DFT results

Formula; System; Functional; Remark; Layer-resolved out-of-plane cation–anion polar shift (cation layer 7) [Å]; Layer-resolved out-of-plane cation–anion polar shift (cation layer 8) [Å]; Layer-resolved out-of-plane cation–anion polar shift (cation layer 9) [Å]; Layer-resolved out-of-plane cation–anion polar shift (cation layer 10) [Å]; Layer-resolved out-of-plane cation–anion polar shift (cation layer 11) [Å]; Layer-resolved out-of-plane cation–anion polar shift (cation layer 12) [Å]
tetragonal (P4mm) PbTiO3(001) sandwiched between RuO2-terminated SrRuO3(001) electrodes under short-circuit conditions; 17 cation planes thick, ending in PbO, cubic perovskite SrRuO3 strained to fit the film, abrupt single-domain model, with Ca in place of all the outermost cations at its top interface, polarized toward the top interface, planes counted from the interface that the polarization points away from; r²SCAN+rVV10; not checked against measurements; 0.28; 0.23; 0.28; 0.23; 0.28; 0.23